First-principles data

Compound; Space group; Theory; Remark; Result
Mg3CdF8; Immm; HSE06; doubtful: it includes the strain energy of another functional's geometry; enthalpy of mixing ΔH_mix from the P42/mnm end members MgF2 and CdF2 29.17 meV atom⁻¹
SnHg2Zn2Te5; R3m; HLE17; -; effective mass of electrons 0.11 m_e
MgP2; I4122; PET-OMAD-S (machine-learned potential); -; cell volume per atom 21.2 Å3/atom
LaYMn2Os2P4; C222; SCAN; -; electronic density of states near the Fermi level (within about 0.2 eV) 0.521 states/eV per atom